[SevenNet-0 (machine-learned potential)] Mn2PtGe in P4/mmm, ε_[100] = -3.6%, uniaxial: volume = 14.6 Å3/atom